| crystal | theory | valence band offset Ev(film) − Ev(substrate) [eV] | conduction band offset Ec(film) − Ec(substrate) [eV] |
|---|---|---|---|
| La2O3(01-11) (P-3m1)/GeSb2Te4(0001) (R-3m) junction | r²SCAN+rVV10 with HSE06 band edges | -1.61 | 3.43 |
| ZrO2(100) (P42/nmc)/Sc4C3(110) (I-43d) junction, lattice match 2 | r²SCAN+rVV10 with HSE06 band edges | -4.15 | 0.576 |
| BP(110) (F-43m)/CsCl(110) (Pm-3m) junction | r²SCAN+rVV10 with HSE06 band edges | 0.611 | -4.03 |
| HfS2(0001) (P-3m1)/InAs(100) (F-43m) junction | r²SCAN+rVV10 with HSE06 band edges | -1.48 | 0.0711 |